DFT results

Q: What does ωB97X-D3(BJ) give for the gas-phase ligand exchange Zn(C2H5)2 + Si2H6 → ZnH(C2H5) + CH3CH2SiH2SiH3?
A: The Zn-H bond length in the first product (bond formed by the reaction) is 1.54 Å, the Zn-H Mayer BO (bond formed, product 1) is 0.94, the q_Hirshfeld(Zn) in product 1 is 0.41 e, the new Si–C bond length in the second product is 1.88 Å, the MBO of the newly formed Si–C bond in product 2 is 1.07 and the Hirshfeld partial charge on Si at the reaction center of the second product is 0.23 e.

Q: What does ωB97X-D3(BJ) give for gaseous ZnH(tBu)⁻ (doublet, anion of: (tert-butyl)hydridozinc) (remark: the ion is at best metastable)?
A: The Zn(center)–H(ligand) distance is 1.633 Å, the Zn(center)–C(ligand) distance is 2.062 Å and the C-Zn-H bond angle is 127 deg.

Task: estimate the PBE0-D3(BJ) result for gaseous ZnHCl.
Answer: Zn-H bond distance, center to ligand 1.502 Å, Zn-Cl bond distance, center to ligand 2.084 Å, IAO atomic charge at the Zn center 1.16 e and QTAIM atomic charge q(Zn) at the central atom 0.89 e

Q: What does PBE0-D3(BJ) give for gaseous ZnH(iPr)?
A: The Zn-H bond distance, center to ligand is 1.531 Å, the Zn-C bond distance, center to ligand is 1.952 Å, the IAO atomic charge at the Zn center is 1.07 e and the QTAIM atomic charge q(Zn) at the central atom is 0.76 e.

Q: What does ωB97X-D3(BJ) give for gaseous ZnHI⁻ (doublet, anion of: hydridoiodozinc)?
A: The interatomic distance d(Zn-H) is 1.634 Å, the interatomic distance d(Zn-I) is 2.664 Å and the H-Zn-I bond angle is 117 deg.

Task: estimate the ωB97X-D3(BJ) result for gaseous ZnHBr⁺ (doublet, cation of: bromohydridozinc).
Answer: interatomic distance d(Zn-H) 1.510 Å, interatomic distance d(Zn-Br) 2.454 Å and Br-Zn-H bond angle 180 deg

Task: estimate the ωB97X-D3(BJ) result for gaseous ZnH⁺ (singlet, cation of: zinc monohydride).
Answer: interatomic distance d(Zn-H) 1.526 Å

Q: What does ωB97X-D3(BJ) give for the gas-phase ligand exchange Zn(CH3)2 + BH3 → ZnH(CH3) + BH2CH3?
A: The Zn-H bond length in the first product (bond formed by the reaction) is 1.54 Å, the Zn-H Mayer BO (bond formed, product 1) is 0.94, the q_Hirshfeld(Zn) in product 1 is 0.41 e, the new B–C bond length in the second product is 1.56 Å, the MBO of the newly formed B–C bond in product 2 is 1.16 and the Hirshfeld charge on B in the second product is 0.18 e.